First-principles data

[DFT-PBE] Mn3CuZn4 (Im-3m, no. 229), (111) biaxial strain, ε = -3% (remark: doubtful): strain normal to the (111) plane = 0.985 %